First-principles data

We ran DFT (r2SCAN) on a Zn atom (neighbours O at 1.93 and 1.96 Å; H at 1.62 Å; nearest metal Ga at 2.65 Å; 1.59 Å from the defect) at an O vacancy with one H 2.4 Å away (charge -1; as H on metal; the missing O was bonded to 1 Ga and 2 Zn; the metals nearest to the vacant site are Zn at 1.5 Å, Ga at 1.6 Å, Zn at 1.6 Å, Zn at 3.5 Å and Ga at 3.6 Å) in low-density amorphous structure of InGaZnO4 at 5.24 grams per cubic centimetre (remark: not checked against measurements; a learned potential made the glass; metals trap two of the electrons, and in HSE06 such forms are almost never as stable as charge +1; without the cell's charged background, about 0.2 eV higher per unit of positive charge; with the core hole its sign may differ) and found that its Zn 1s binding energy shift in the initial-state approximation, relative to the Zn mean in the pristine film is 0.48 eV and its Zn 1s binding energy shift without final-state effects, relative to the same atom in the absence of the defect is 0.56 eV.

When a Zn atom (neighbours O at 1.91, 1.92, 1.93 and 2.16 Å; nearest metal Zn at 2.71 Å; 2.91 Å from the defect) at an O vacancy (charge +2; the missing O was bonded to 3 In and 1 Zn; nearest metals In at 2.3 Å, In at 2.5 Å, In at 2.6 Å, In at 2.8 Å and Zn at 2.9 Å) in amorphous In-Zn oxide (In:Zn = 2:1) is calculated with DFT (r2SCAN) (remark: not checked against measurements; a learned potential made the glass; includes a lasting rearrangement of the glass; without the cell's charged background, about 0.2 eV higher per unit of positive charge; with the core hole its sign may differ), the Zn 1s binding energy shift in the initial-state approximation, relative to the Zn mean in the pristine film is 0.18 eV and the Zn 1s binding energy shift without final-state effects, relative to the same atom in the absence of the defect is -0.44 eV.

We ran DFT (r2SCAN) on a Zn atom (bonded to 4 O; 3.98 Å from the defect) at an O vacancy holding one H (charge +1; as H on metal; the missing O was bonded to 2 In and 2 Zn; nearest metals Zn at 1.8 Å, In at 2.0 Å, In at 2.5 Å, Zn at 2.7 Å and In at 3.5 Å) in amorphous In-Ga-Zn-O (In:Ga:Zn = 2:1:3) (remark: not checked against measurements; a learned potential made the glass; without the cell's charged background, about 0.2 eV higher per unit of positive charge; with the core hole its sign may differ) and found that its Zn 1s binding energy shift in the initial-state approximation, relative to the Zn mean in the pristine film is 0.33 eV and its Zn 1s binding energy shift without final-state effects, relative to the same atom in the absence of the defect is 0.18 eV.

When a Zn atom (bonded to 4 O; 2.37 Å from the defect) at interstitial H (charge -1; as a hydroxyl; nearest metals Zn at 2.4 Å, Zn at 2.4 Å, Ga at 2.6 Å, In at 2.7 Å and Ga at 3.0 Å) in amorphous In-Ga-Zn-O (In:Ga:Zn = 1:3:6) is calculated with DFT (r2SCAN) (remark: not checked against measurements; a learned potential made the glass; metals trap two of the electrons, and in HSE06 such forms are almost never as stable as charge +1; includes a lasting rearrangement of the glass; without the cell's charged background, about 0.2 eV higher per unit of positive charge; with the core hole its sign may differ), the Zn 1s binding energy shift in the initial-state approximation, relative to the Zn mean in the pristine film is 0.31 eV and the Zn 1s binding energy shift without final-state effects, relative to the same atom in the absence of the defect is 0.00 eV.